Simulation summary

| compound | symmetry | case | functional | remark | result |
|---|---|---|---|---|---|
| the aqueous cleavage of the Si-Si bond of SiH(SiH3)2-SiH3 (a cluster model of silicon) by HF | - | 2 further explicit waters, etchant at 1 mol/L, direct path with no adduct | B3LYP-D4/C-PCM | this method missed its lab check | Gibbs free energy increase at 25 °C between the two points that define the ωB97M-V barrier 158.0 kJ/mol |
| distorted, bare (100) slab of cubic TaN | - | Ga atom (bonded to 3 C, and to N of the surface) of intact adsorbed GaMe3, adsorbed at a surface density of 0.65 × 10¹⁴ per cm² | PBEsol ΔSCF on r2SCAN+rVV10 geometries | its lab check passed, but had no case like this; the thin slab distorts; the surface is metastable, as it has a lower form; the slab is probably too thin, so it may be 0.4 eV off; its calibration, in a metal, may not carry over | binding energy of the Ga 2p3/2 photoemission line (zero at the Fermi level, calibrated using one measured line) 1117.46 eV |
| wurtzite AlN | P6₃mc | pair made of a scandium-on-aluminum substitution and a silicon-on-aluminum substitution, charge 0, spin 1/2, about C1 symmetry, nucleus: Sc with 4 N at 2.05 to 2.13 Å, part of the defect and with the most spin | HSE | not checked against measurements | nuclear quadrupole coupling constant of ⁴⁵Sc -20.9 MHz; η 0.79 |
| 4H-SiC | - | arsenic interstitial, 4H polytype, +5 charge state, defect concentration 1×10²⁰ cm⁻³, free-carrier scattering neglected, RTA at 300 K | PBEsol (partly with r2SCAN force constants) + T-matrix and Boltzmann transport | the same calculation in r2SCAN missed its lab check on dopants that give free carriers; the defect's scattering is probably a little low; from a small supercell, whose images affect the defect strongly | 50% accumulation frequency of the lattice thermal conductivity 2.3 THz; mean free path below which phonons carry 50% of the heat 1600 nm |
| interstitial oxygen near the SiO₂-on-Si₀.₅Ge₀.₅(001) interface, Si₀.₅Ge₀.₅ strained to Si | - | 0.1 Å into the Si₀.₅Ge₀.₅ from interface 1, 2 Si neighbours at charge 0, 2 Si at charge -2 | HSE | one site in one model; a metastable level; its rebonding leaves an atom further out short of a bond; this method missed its lab check | thermodynamic charge transition level ε(-1/-2) referenced to the Si₀.₅Ge₀.₅ valence band maximum 0.42 eV; (-1/-2) charge transition level below the CBM of Si₀.₅Ge₀.₅ 0.31 eV; trap energy ET − EV for the -1/-2 transition, with respect to the a-SiO₂ valence band 4.42 eV; thermodynamic transition level (-1/-2), energy below the conduction band minimum of amorphous SiO₂ 3.06 eV |
| α-Al₂O₃ | - | pair made of an yttrium-on-aluminum substitution and a hydrogen interstitial, charge 0, spin 1/2, about C1 symmetry, nucleus: Al with 6 O at 1.87 to 1.97 Å and 1 H at 1.91 Å, 1.91 Å from the atom with the most spin | HSE | this charge is never the stable one; the isotropic part lacks core polarization | isotropic hyperfine parameter a for ²⁷Al -28.6 MHz; ²⁷Al dipolar hyperfine coupling b (A∥ = a_iso + 2b) 3.25 MHz |
| a-Ga₂O₃ | - | O atom (bonded to 3 Ga at 1.81 to 2.05 Å) (the higher in coupling of 2 such), undefected host, quenched structure no. 8 | LAK on r2SCAN geometries | such values missed their lab check; a learned potential made the glass | nuclear quadrupole coupling constant C_Q of ¹⁷O 4.98 MHz |
| homogeneous gas-phase protolytic reaction between MoO₂Br₂ and CH₃CH₂OH producing MoO₂(CH₃CH₂O)Br and HBr | - | - | PBE0-D3(BJ)//ωB97X-D3(BJ) | the same calculation in ωB97M-V missed its lab check on activation energies | enthalpy barrier at 298 K with respect to the free reactants on the singlet potential energy surface 22.8 kJ/mol |
| HCHO on CH₂CHCHCH₂-precovered Ru(0001) (2.0 CH₂CHCHCH₂/nm²) | - | surface cell area 1.02 nm² | r2SCAN+rVV10//rev-vdW-DF2 | the same calculation in rev-vdW-DF2 missed its lab check on clean surfaces | binding energy to the surface (negative if bound) -1.71 eV; shift in adsorption energy vs. the clean surface (positive if weaker) -0.10 eV |
| CH adsorbed on Al/Cu-terminated η2-CuAl(001) (axes b < c < a) | - | - | rev-vdW-DF2 | - | sum of net atomic Bader charges over the adsorbate -1.67 e; work function change upon adsorption at one adsorbate per 1.23 nm² -0.05 eV; highest-frequency harmonic mode of the adsorbate 3011 cm-1 |
| diffusive transport of magnesium along the Σ5[001](210) symmetric tilt GB in molybdenum (bcc) | - | - | RPBE | the same calculation in r2SCAN missed its lab check | energy of Mg in the substitutional position above its ground-state configuration there 0.00 eV; energy of substitutional Mg paired with an Mo-site vacancy, relative to the lowest-energy Mg state there 0.41 eV; energy of the Mg interstitial/interstitialcy relative to the lowest-energy Mg configuration there 2.04 eV |
| *Ir(CH₂CHCH₂)₂ + *O → *Ir(CH₂CHCH₂) + *CH₂CH(CH₂)O on Ir(100) | - | - | RPBE//rev-vdW-DF2 | this method puts whole depositions too far uphill | ΔEr (each adsorbed species calculated separately) 0.05 eV |
| hydroxylated rutile SnO2(110), with 4.7 terminal OH and 4.7 bridging OH per nm² | - | ordered monolayer of the silanetriol C8H20O3Si (O-H* + R-Si(OH)3 → O-Si(OH)2R* + H2O, R = octyl), molecular coverage 3.11 nm⁻², 2 per periodic cell | BEEF-vdW on rev-vdW-DF2 geometries | not checked against measurements; sensitive to the slab's thickness; the silanes aren't cross-linked | reaction energy per molecule relative to the uncoated surface and gas-phase molecules (negative = favorable) -0.63 eV |
| heavily thallium-doped 4H-SiC (P6_3mc) with 1.56% silicon-site substitution (7.6×10²⁰ cm⁻³) | - | r2SCAN cell dimensions of the dopant-free crystal, periodic neutral dopants, h site 4-fold coordinated by C, local point group 3m, spin-orbit effects excluded | LAK on r2SCAN geometries | not checked against measurements; another form is close in energy, and other methods may prefer it; one dopant per cell can't show mixed charge states | number of free carriers per dopant atom in the host bands 0.00 |
| amorphous mixed oxide of indium, gallium and zinc in the atomic proportions 4:1:1 | - | O atom (bonded to 3 In and 1 Ga; 3.75 Å from the defect) at an O vacancy with one H 3.6 Å away (charge -1; as H on metal; the missing O was bonded to 2 In, 1 Ga and 1 Zn; the metals nearest to the vacant site are Zn at 1.8 Å, In at 1.8 Å, Zn at 2.5 Å, In at 2.7 Å and In at 3.5 Å) | LAK on r2SCAN geometries | such values missed their lab check; a learned potential made the glass; it may ionize in a larger cell; metals trap two of the electrons, and in HSE06 such forms are almost never as stable as charge +1 | nuclear quadrupole coupling constant C_Q of ¹⁷O -3.11 MHz |
| tungstenite (WS₂) | P6₃/mmc | pair made of a carbon-on-sulfur substitution and a nitrogen-on-sulfur substitution, 2H polytype, at the measured lattice, charge -1, C3v symmetry, local vibrational mode: the 3rd highest of 4, 2-fold degenerate | r²SCAN | - | isotopic shift in harmonic frequency on replacing the defect's ¹⁴N with ¹⁵N -21.2 cm-1 |
| diamond-cubic Ge | Fd-3m | cobalt interstitial, defect conc. 1E20/cm3, q = +1, 2 unpaired e⁻, excl. free-carrier scattering | HSE06 (partly with r2SCAN force constants) + T-matrix and Boltzmann transport | the same calculation in r2SCAN missed its lab check on dopants that give free carriers; leaves out scattering by the defect's spin or reorientation | LTC at room temperature with the defect modelled as massless and altering only the interatomic force constants 58.7 W/m-K |
| molybdenite (MoS₂) | P6₃/mmc | pair made of a nitrogen-on-sulfur substitution and a tungsten-on-molybdenum substitution, 2H polytype, at the measured lattice, charge -1, Cs symmetry, local vibrational mode: the 4th highest of 4, mostly of atoms other than the defect's N, in a phonon gap | r²SCAN | - | greater of the fractional contributions to the mode kinetic energy from the 2 Mo neighbours 2.03 Å away from the N of the defect 0.23; lower of the kinetic energy distribution (KED) fractions for the 2 molybdenum atoms 2.03 Å from the defect's nitrogen 0.22; kinetic energy fraction of the mode localized on a W neighbor at 2.00 Å from the defect N 0.08; fraction of the mode's kinetic energy on a nearby S atom 0.07 |
| zinc-blende InP | F-43m | Au migration by the interstitial mechanism, path: the lowest for long-range travel, charge +1 | HSE | a rival form or path lies close; the same calculation in r2SCAN missed its lab check | ΔP_min, lowest principal value of the transition-state elastic dipole tensor less the orientational average of the ground-state one (P > 0 for expansion) -2.8 eV; intermediate principal value of the saddle-point elastic dipole tensor relative to the orientation-averaged ground state (positive = expansive) -1.3 eV; ΔP_max, largest principal elastic dipole of the transition state after subtracting the orientation-averaged ground-state dipole (positive for dilatation of the crystal) 1.0 eV |
| amorphous mixed oxide of indium, gallium and zinc in the atomic proportions 1:4:1 | - | O atom (bonded to 3 Ga; 2.83 Å from the defect) at an O vacancy holding one H (charge +1; as H on metal; the missing O was bonded to 2 Ga and 1 Zn; nearest metals Zn at 1.6 Å, Ga at 1.7 Å, Ga at 3.1 Å, Ga at 3.1 Å and Ga at 3.3 Å) | HSE06 on r2SCAN geometries | such values missed their lab check; a learned potential made the glass | nuclear quadrupole coupling constant C_Q of ¹⁷O 6.74 MHz |
| single Rh-for-Ni substitution (site depth 0.7 Å) in Ni-terminated δ-Ni₂Si(100) | - | indexed with b < a < c | rev-vdW-DF2 | - | height of Rh relative to the top atomic plane of the clean surface -0.51 Å; Rh displacement from the ideal lattice site 0.17 Å; shortest d(Rh–Si) 2.32 Å; shortest d(Rh–Ni) 2.61 Å; Bader charge on Rh -0.90 e; maximum host-atom displacement Δr_max 0.10 Å |
| α-cristobalite SiO2(101) with 4.9 single silanols per nm² | - | Cl atom (in CH3Cl3W; bonded to W; accepting an H bond from O; one of 3 alike) of the adsorbed product of the step O-WCl4* + AlMe3 → O-WMeCl3* + AlMe2Cl (earlier: WCl5 binds at O-H and loses Cl as HCl), coverage 0.61 per nm² | HSE06 ΔSCF on r2SCAN+rVV10 geometries | not checked against measurements; the product may have lower forms | ΔBE(Cl 2p3/2) vs. Cl bonded to H in HCl(g) -2.89 eV |
| amorphous In-Ga-Zn oxide (In:Ga:Zn = 3:2:1) | - | In atom (bonded to 6 O; 2.67 Å from the defect) at interstitial H (charge +1; as a hydroxyl; nearest metals Zn at 2.3 Å, In at 2.4 Å, In at 2.6 Å, In at 2.7 Å and In at 3.5 Å) | LAK on r2SCAN geometries | such values missed their lab check, which had only other elements; a learned potential made the glass | ¹¹⁵In quadrupolar coupling constant C_Q 166 MHz |
| amorphous mixed oxide of indium, gallium and zinc in the atomic proportions 2:1:1 | - | O atom (bonded to 2 In, 1 Ga and 1 Zn; to 3 In and 1 Ga without the defect; 1.87 Å from the defect) at an O vacancy (charge 0; the missing O was bonded to 2 In, 1 Ga and 1 Zn; nearest metals Ga at 2.2 Å, Zn at 2.2 Å, In at 2.3 Å, In at 2.6 Å and In at 3.0 Å) | LAK on r2SCAN geometries | such values missed their lab check; a learned potential made the glass; includes a lasting rearrangement of the glass | nuclear quadrupole coupling constant C_Q of ¹⁷O 2.66 MHz |
| amorphous In-Ga-Zn oxide (In:Ga:Zn = 2:1:3) | - | Zn atom (bonded to 4 O at 2.03 to 2.14 Å), defect-free, quenched sample 4 | LAK on r2SCAN geometries | such values missed their lab check; a learned potential made the glass | ⁶⁷Zn quadrupole coupling constant (C_Q) 23.1 MHz |
| an O vacancy with added 2 H near the interface of HfO2 on GaN(0001) | - | 0.8 Å into the amorphous HfO2 from interface 1, the Ga face, (0001), of GaN against HfO2 | r²SCAN | one site in one model; includes a wider rearrangement of the stack; a lower structure may be missing; the passivant doesn't stay bonded at the defect; not checked against measurements | binding energy (positive if bound) relative to 2 separate atoms of interstitial H 4.6 Å into the amorphous HfO2 (Fermi level at the VBM of GaN) -1.72 eV |
| monoclinic HfO₂ | - | pair made of a fluorine-on-oxygen substitution and an yttrium-on-hafnium substitution, charge 0, on the O site with 3 Hf at 2.04 to 2.14 Å, atom: Y with 6 O at 2.15 to 2.33 Å and 1 F at 2.24 Å, part of the defect | PBEsol ΔSCF on r2SCAN geometries | such values missed their lab check, which had only other elements | Y 3d core-level binding energy shift relative to substitutional Y on the Hf site in charge state -1 0.54 eV |
| WO₃ (amorphous) | - | reaction W-O + HCl → W-Cl + H-O of one molecule with one W-O bond, typical W–O bond (1.69 Å) whose attacked W has 5 O neighbours and whose leaving O has 1 W neighbours | PBE0-D3(BJ) on r2SCAN+rVV10 geometries | not checked against measurements; a learned potential made the glass; its cells are open ones, with large voids; the search is unsure in glasses with a metal | energy of the pre-reaction complex relative to the gas-phase molecule and the bare glass 0.12 eV |
| substrate-free ZrO₂ film with a thickness of 8 cation layers, cut parallel to the (101) plane of the polar Pca21 crystal | - | polar axis [001], NH occupying surface O sites at a coverage of 3 per 37 Å² on each face | r2SCAN on r2SCAN+rVV10 geometries | not checked against measurements; it may have no barrier to the lower form; sensitive to the arrangement of H; only metastable | vacuum level difference between the polar faces (positive minus negative) -1.55 eV |
| single S atom on pristine freestanding graphene | - | - | rev-vdW-DF2 on r2SCAN+rVV10 geometries | r2SCAN+rVV10 missed the one such barrier measured; bonds of the sheet break open; partly strain, at r2SCAN+rVV10's lattice constant | energy at the translocation transition state referenced to the gas-phase atom 8.36 eV |
| amorphous ZnSnO3 | - | reaction Zn-O + NH3 → Zn-NH2 + H-O of one molecule with one Zn-O bond, at one 2.1 Å bond picked as typical, with the attacked Zn bonded to 6 O, and the leaving O to 3 Zn and 1 Sn at angles of 89°, 107° and 148° to the bond | PBE0-D3(BJ) on r2SCAN+rVV10 geometries | the same calculation in r2SCAN+rVV10 missed its lab check on reaction energies; a learned potential made the glass; other bonds change too; the search is unsure in glasses with a metal; the energy may include a settling of the glass | overall reaction energy from the free gas molecule and guest-free glass to the product (negative if downhill) 1.31 eV |
| free-standing (001) slab of monoclinic (P21/c) Hf₀.₅Zr₀.₅O₂ with 6 cation layers | - | layer-ordered Hf/Zr, (2×1) surface cell, no adsorbates, 1 Sr on Hf sites with 1 O vacancy per 53 Å² cell, dopants one cation layer below the surface on the face with the lower pre-doping vacuum level | PBEsol on r2SCAN+rVV10 geometries | not checked against measurements; includes a lasting rearrangement of the host | solution energy with chemical potentials set by B1 SrO and m-HfO₂ 0.222 eV per Sr; change with doping in E_vac(high) − E_vac(low), with high and low denoting the faces as ranked before doping 0.43 eV |